1. lanthanum hafnium carbide LaHfC (Pmmn, orthorhombic): DFT (PBEsol) mean atomic volume 20.9 Å3/atom
2. indium tin selenide In2SnSe (I-42d, tetragonal): DFT (PBEsol) elastic modulus C44 21.48 GPa, ν_VRH 0.325, longitudinal wave velocity of the polycrystalline aggregate 3.333 km/s, polycrystalline transverse sound velocity 1.696 km/s, Debye temperature from elastic wave velocities 177.2 K
3. AlB2N3 (Cmc2_1, orthorhombic), at 8 GPa: GW (G₀W₀@r2SCAN) theoretical bandgap energy 6.14 eV
4. Sn4S6TeSe (Pm): r2SCAN+rVV10 theoretical bandgap energy 0.00 eV
5. Zn3Si (Cmmm): DFT-LDA ΔHf 0.16 eV/atom
6. copper cadmium titanium sulfide Cu2CdTiS4 (I-42m, tetragonal): HSE06 hybrid DFT theoretical minimum direct energy gap 1.959 eV
7. RbC (Immm): r2SCAN meta-GGA wavenumber of the lowest-lying optical phonon at the Brillouin zone centre (negative if imaginary) 69.30 cm⁻¹
8. Rb2LaBiTe4 (P2/m): WC mean atomic volume 38.8 Å3/atom